Simulation summary

When P incorporated on the N sublattice in LaZrN2 (space group R-3m, No. 166) (substitution level 1/14) is calculated with r²SCAN+rVV10, the density of states within about 0.4 eV of the Fermi level is 0.269 states/eV per atom.
When Ti2MoAu (space group Fm-3m, No. 225) is calculated with r²SCAN, the density of states within about 0.4 eV of the Fermi level is 0.821 states/eV per atom.
We ran BEEF-vdW on TiWCu (space group P4/nmm, No. 129) and found that its density of states within about 0.4 eV of the Fermi level is 0.585 states/eV per atom.
When Ti4Nb3C3N4 (space group I4mm, No. 107) is calculated with vdW-DF, the density of states within about 0.4 eV of the Fermi level is 0.413 states/eV per atom.